First-principles data

Compound	Symmetry	Theory	Result
Mn5As4	I4/m	DFT (r2SCAN)	n(Mn 3d) per atom summed over filled states 5.6; occupied Mn 3d band center relative to the Fermi level -3.41 eV; n(As 4s) per atom summed over filled states 1.7; occupied As 4s band center relative to the Fermi level -11.49 eV; n(As 4p) per atom summed over filled states 4.0; occupied As 4p band center relative to the Fermi level -3.57 eV
K2AuSbBr6	P1	r2SCAN+rVV10	n(Sb 5p) per atom summed over filled states 2.2; n(Br 4p) per atom summed over filled states 5.5; barycentre of the filled part of the Br 4p band referenced to the valence band edge E_v -2.24 eV
Sc2InAl2	P4/mbm	DFT (r2SCAN)	ρλ along the worst axis 35.5 ×10⁻¹⁶ Ω m²
Sm2UO6	Immm	DFT (r2SCAN)	nearest-neighbour U–O distance 2.15 Å; nearest-neighbour Sm–O distance 2.38 Å
Fr2NbOF5	I4mm	r2SCAN shifted to the HSE06 gap	long-wavelength index of refraction 1.56; electronic contribution to the dielectric constant 2.44; refractive index at a wavelength of 589 nm 1.57; double refraction at long wavelengths 0.084; birefringence Δn at 589 nm 0.091; constringence 59
ordered Sr0.5Ca0.5AgF3	P2_1/c	DFT (r2SCAN)	V_zz at the Ag nucleus -6.07 ×10²¹ V/m²; EFG asymmetry parameter η at the Ag site 0.06; V_zz at the Sr nucleus 4.22 ×10²¹ V/m²; EFG asymmetry parameter η at the Sr site 0.26; modulus of the strontium nuclear quadrupole coupling e²Qq/h 31.1 MHz; highest ν_NQR(Sr) 5.16 MHz
Sr5Au2Ga	I4/mcm	DFT (r2SCAN)	Drude plasma frequency 2.21 eV; square root of the mean-square Fermi velocity 3.24 ×10⁵ m/s; resistivity–mean free path product (ρλ) 34.7 ×10⁻¹⁶ Ω m²; min. plasma freq. 2.05 eV; Drude plasma energy (maximum over directions) 2.28 eV; ρ × λ (best axis) 32.2 ×10⁻¹⁶ Ω m²
CeZnIn	P6_3/mmc	DFT (r2SCAN)	average atomic basin volume of cerium from Bader analysis 23.7 Å3; average atomic basin volume of zinc from Bader analysis 21.5 Å3; average atomic basin volume of indium from Bader analysis 29.4 Å3
HfZr2CoCu2Al3	Amm2	DFT (r2SCAN)	Bader partial charge averaged over Hf sites 1.45 e; Bader partial charge averaged over Zr sites 1.46 e; Bader partial charge averaged over Co sites -3.22 e; Bader partial charge averaged over Cu sites -2.23 e; Bader partial charge averaged over Al sites 1.10 e
NbW2	Fmmm	DFT (r2SCAN)	Bader partial charge averaged over Nb sites 0.51 e; Bader partial charge averaged over W sites -0.25 e
LaCeAg2O2Te2	P4mm	DFT (r2SCAN)	mean atomic volume 22.2 A^3/atom
Ni9CuAl2	P4/mmm	DFT (r2SCAN)	modulus of the aluminum nuclear quadrupole coupling e²Qq/h 0.506 MHz; highest ν_NQR(Al) 0.152 MHz